Calculated properties

| formula | space group | system | theory | work function φ [eV] |
|---|---|---|---|---|
| Y₃AgCu₂ (110) | No. 123 | 9.8 Å film | DFT (r2SCAN) | 3.3 |